DFT results

## Ru<sub>2</sub>CoPdSi<sub>8</sub> in R3m, #160, 6 GPa
PBEsol results
density of states within about 0.4 eV of the Fermi energy: 0.344 states/eV per atom

## Y3Pd4 in R-3, at 1 GPa
r2SCAN results
density of states within about 0.4 eV of the Fermi energy: 0.481 states/eV per atom

## Si<sub>5</sub>C<sub>7</sub> in Amm2, #38
r2SCAN results
remark: doubtful
density of states within about 0.4 eV of the Fermi energy: 0.149 states/eV per atom

## V<sub>2</sub>Sn<sub>2</sub>S<sub>7</sub>Se in Cm, #8, ISPIN = 1
PBE results
density of states within about 0.4 eV of the Fermi energy: 0.535 states/eV per atom
ΔE with respect to the FM-initialized state: 34.49 meV per V atom

## PtPdSi<sub>2</sub> in Pmc2<sub>1</sub>, #26
PBE results
density of states within about 0.4 eV of the Fermi energy: 0.271 states/eV per atom
energy relative to the P21/m ordering: 12.46 meV per atom

## spinel Ni<sub>3</sub>O<sub>4</sub>
r2SCAN results
density of states within about 0.4 eV of the Fermi energy: 0.585 states/eV per atom

## VMo<sub>3</sub>Se<sub>8</sub> in Imm2, #44
LDA results
density of states within about 0.4 eV of the Fermi energy: 0.360 states/eV per atom

## InAg<sub>7</sub>O<sub>4</sub> in C2/m, #12
RPBE+D3 results
density of states within about 0.4 eV of the Fermi energy: 0.086 states/eV per atom

## NbW2MoS8 in P3m1, at 1 GPa
rev-vdW-DF2 results
remark: doubtful
density of states within about 0.4 eV of the Fermi energy: 0.185 states/eV per atom

## Ta<sub>2</sub>NbWO<sub>8</sub> in Imm2, #44, (001)-plane biaxial strain: +0.8%
PBEsol results
density of states within about 0.4 eV of the Fermi energy: 0.397 states/eV per atom
ΔE vs. the undeformed cell: 1.874 meV per atom
average of the two in-plane principal stresses (tension taken as positive): 3.349 GPa

## MgCo6Ge3Si3 in P-6m2
PBEsol results
density of states within about 0.4 eV of the Fermi energy: 0.538 states/eV per atom

## TaC in P6<sub>3</sub>mc, #186, initial space group P63mc, form 1
PBEsol results
density of states within about 0.4 eV of the Fermi energy: 0.420 states/eV per atom
E − E(P3m1): -3.76 meV per atom